First-principles data

- coincidence interface of Ir(111) with N-terminated WC-type TaN(0001), 16:13 surface unit cells, twist angle 13.9°, in-plane strain in TaN of 2.7% and 2.7%: RPBE (remark: not checked against measurements; an idealized interface) work of separation between the interfacial Ir layer and the rest of the Ir 3.92 J m-2